* wurtzite GaN [P63mc], Na on Ga's site, charge -2, C3v symmetry, local vibrational mode: the 5th highest of 7, 2-fold degenerate, in a phonon gap: r2SCAN kinetic energy distribution (KED) fraction for the most strongly contributing of 3 N atoms located 2.19 Å from the defect Na 0.23, fraction of the mode's kinetic energy on an N atom 2.19 Å from the defect's Na (2nd largest fraction among 3 such atoms) 0.22, proportion of the vibrational mode's kinetic energy localised on the sodium of the defect 0.20, fraction of the mode's kinetic energy on an N atom 2.19 Å from the defect's Na (3rd largest fraction among 3 such atoms) 0.20
* 4H-carborundum, nearest-neighbor O_i–C_i pair, 4H polytype, charge -1, Cs symmetry, local vibrational mode: the 4th highest of 5 found about its light atoms, mostly of atoms other than the defect's C and O, in a phonon gap: r2SCAN fraction of the mode's kinetic energy on a nearby C atom (largest contribution among 3 such atoms) 0.20, fractional contribution to the mode kinetic energy from a Si neighbour 1.92 Å away from the O of the defect 0.15, modal KE fraction (nearby C, 2nd highest value of 3) 0.11, mode kinetic energy fraction on the 3rd-largest contributor of 3 nearby C atoms 0.08, proportion of the vibrational mode's kinetic energy localised on the carbon of the defect 0.06, fractional contribution to the mode kinetic energy from one C neighbor 1.41 Å from the defect's C 0.05
* indium(III) phosphide (InP), nearest-neighbor Si_In–Mg_In pair, charge 0, Cs symmetry, local vibrational mode: the highest of 12 found about its light atoms, mainly a stretch of P-Si: r2SCAN (remark: further local modes may be missing) proportion of the vibrational mode's kinetic energy localised on the silicon of the defect 0.60, fractional contribution to the mode kinetic energy from a P neighbour 2.28 Å away from the Si of the defect 0.28, fractional contribution to the mode kinetic energy from a P neighbour 2.31 Å away from the Si of the defect 0.07, angular deviation from ⟨111⟩ of the motion of the silicon atom in the defect 13 °